Task: estimate the HISS result for Ta2NbCN2 (space group Pm).
Answer: calculated electronic band gap 0.0 eV

Q: What does optB86b-vdW give for Ti3NbC2N2 (space group P4mm) (on the lattice of Ti3VC2N2)?
A: The calculated electronic band gap is 0.0 eV.

Q: What does CAM-B3LYP give for Rb5CuSb2 (space group R-3m)?
A: The calculated electronic band gap is 3.6 eV.

Q: What does LDA give for BaInAs (space group P3m1) (on the lattice of BaInSb)?
A: The calculated electronic band gap is 0.5 eV.

Task: estimate the HSE result for Li3VSe2Te2 (space group Cmm2).
Answer: calculated electronic band gap 2.0 eV

Q: What does HSE give for GeCO2Cl (space group C2/m)?
A: The calculated electronic band gap is 3.7 eV.

Q: What does HSE give for ordered WSi0.75Ge1.25 (space group Imm2) (at 10 GPa)?
A: The calculated electronic band gap is 0.0 eV.

Task: estimate the GGA-PBEsol result for SrSnSSe (space group Pmm2).
Answer: calculated electronic band gap 0.2 eV

Task: estimate the HSE result for BiInO3 (space group Pna2_1) (+2.4% biaxial strain in the (001) plane).
Answer: calculated electronic band gap 4.1 eV

Q: What does MS1 give for Ca2PdAgP2 (space group P-6m2) (on the lattice of Ca2PdCuP2)?
A: The calculated electronic band gap is 0.0 eV.

Task: estimate the HSE result for CrAu3 (space group Pm-3m) (on the lattice of CrIr3).
Answer: calculated electronic band gap 0.0 eV

Q: What does optB86b-vdW give for MnGaSi (space group I4/mmm)?
A: The calculated electronic band gap is 0.0 eV.